Simulation summary

## Al(100) + 25.1 O/nm² (adsorbed on the bare surface), removal of one surface atom as Al(g), surface unit cell of 1.27 nm²
rev-vdW-DF2//r²SCAN+rVV10 results
remark: not checked against measurements; a rebuilt layer, which a real surface needn't reach; an upper bound
energy of removal at the most favourable site found, using surface ligands where any are needed: 4.31 eV

## pristine GaAs(110) after adsorption of 6.7 HF/nm², removal of one surface atom as GaF3(g), surface unit cell of 1.35 nm²
RPBE//r²SCAN+rVV10 results
remark: not checked against measurements; an upper bound
energy of removal at the most favourable site found, using surface ligands where any are needed: 1.79 eV

## (010) face of orthorhombic NiSi (Pnma, b shortest), initially bare, with chlorine adsorbed at an areal density of 7.1 atoms nm⁻², removal of one surface atom as Ni(g), surface unit cell of 1.13 nm²
r²SCAN+rVV10 results
remark: not checked against measurements; a rebuilt layer, which a real surface needn't reach; an upper bound; the starting surface has a lower form
energy of removal at the most favourable site found, using surface ligands where any are needed: 5.73 eV

## Ir(111) + 5.2 Br/nm² (adsorbed on the bare surface), removal of one surface atom as IrBr3(g), surface unit cell of 0.76 nm²
RPBE//r²SCAN+rVV10 results
remark: not checked against measurements; an upper bound
energy of removal at the most favourable site found, using surface ligands where any are needed: 5.46 eV

## H-terminated Si(111) surface, one H atop each top Si atom, after F substitution of 0.9 H nm⁻², removal of one surface atom as SiF(g), surface unit cell of 1.15 nm²
RPBE//r²SCAN+rVV10 results
remark: not checked against measurements; an upper bound
energy of removal at the most favourable site found, using surface ligands where any are needed: 5.23 eV

## Cu(110) + 11.2 Cl/nm² (adsorbed on the bare surface), removal of one surface atom as CuCl(g), surface unit cell of 0.72 nm²
RPBE//r²SCAN+rVV10 results
remark: not checked against measurements; a rebuilt layer, which a real surface needn't reach; an upper bound
energy of removal at the most favourable site found, using surface ligands where any are needed: 1.55 eV

## initially bare α-Al2O3(0001), after adsorbing 10.2 HCl per nm², removal of one surface atom as H2O(g), 1.37 nm² cell
rev-vdW-DF2//r²SCAN+rVV10 results
remark: not checked against measurements; a rebuilt layer, which a real surface needn't reach; an upper bound
energy of removal at the most favourable site found, using surface ligands where any are needed: 1.80 eV

## Rh(100) + 3.5 O/nm² (adsorbed on the bare surface), removal of one surface atom as Rh(g), surface unit cell of 1.15 nm²
r²SCAN+rVV10 results
remark: not checked against measurements; an upper bound; its electronic state is in doubt
energy of removal at the most favourable site found, using surface ligands where any are needed: 6.26 eV

## initially bare InP(110), after adsorbing 4.1 F per nm², removal of one surface atom as In(g), 1.47 nm² cell
RPBE//r²SCAN+rVV10 results
remark: not checked against measurements; a rebuilt layer, which a real surface needn't reach; an upper bound
energy of removal at the most favourable site found, using surface ligands where any are needed: 4.11 eV

## TiN(111), with a full layer of O in the places of the next N, after adsorbing 9.7 Cl per nm², removal of one surface atom as Ti(g), 0.93 nm² cell
rev-vdW-DF2//r²SCAN+rVV10 results
remark: not checked against measurements; a rebuilt layer, which a real surface needn't reach; an upper bound
energy of removal at the most favourable site found, using surface ligands where any are needed: 13.21 eV

## hydroxylated bixbyite In2O3(111), with 3.4 bridging OH per nm², after adsorbing 2.3 HCl per nm², removal of one surface atom as InCl3(g), 1.78 nm² cell
HSE06//r²SCAN+rVV10 results
remark: not checked against measurements; a rebuilt layer, which a real surface needn't reach; an upper bound
energy of removal at the most favourable site found, using surface ligands where any are needed: 4.84 eV

## restructured bare (0001)-oriented beta-Si3N4 surface after exchanging 1.3 × 10¹⁴ N atoms/cm² for 3 Cl apiece, removal of one surface atom as SiCl4(g), surface unit cell of 1.50 nm²
r²SCAN+rVV10 results
remark: not checked against measurements; a rebuilt layer, which a real surface needn't reach; an upper bound
energy of removal at the most favourable site found, using surface ligands where any are needed: 10.06 eV